formula  case  functional  remark  segregation energy relative to the most stable site in bulk Rh (negative = favourable) [eV]
O diffusion along the coincidence interface of Rh(111) with TiN(001)  matched at 16:11 surface cells, rotated by 4.3°, TiN strained by 2.4% and -0.8%  DFT-r2SCAN  this method missed its lab check; an idealized interface  -2.03
Ru diffusion along the coincidence interface of Rh(111) with Al-terminated α-Al2O3(0001)  matched at 3:1 surface cells, rotated by 30°, Al2O3 strained by -2.2% and -2.2%  DFT-PBEsol  the same calculation in r2SCAN missed its lab check; an idealized interface; not relaxed in its magnetic state; the cell's two interfaces act on each other across the thin layer  -0.11
Be diffusion along the Σ5(210)[001] STGB in fcc Rh  -  RPBE  the same calculation in r2SCAN missed its lab check  -1.13
P migration along the coincidence-lattice interface of Rh(111) with Si-terminated 3C-SiC(111)  coincidence-site match of 4:3 surface cells, θ = 30°, SiC strain 0.7%, 0.7%  RPBE  the same calculation in r2SCAN missed its lab check; an idealized interface  -0.63
Pt diffusion along the coincidence-site-lattice interface between Rh(111) and O-terminated α-quartz SiO2(0001)  coincidence-site match of 13:4 surface cells, θ = 13.9°, SiO2 strain -1.5%, -1.5%  RPBE  the same calculation in r2SCAN missed its lab check; an idealized interface  -0.17
B diffusion along the coherent interface of Rh(111) with Ru(0001)  commensurate 1:1 supercell, rotated 0°, with Ru strained -0.6%/-0.6%  DFT-r2SCAN  this method missed its lab check; an idealized interface  -0.07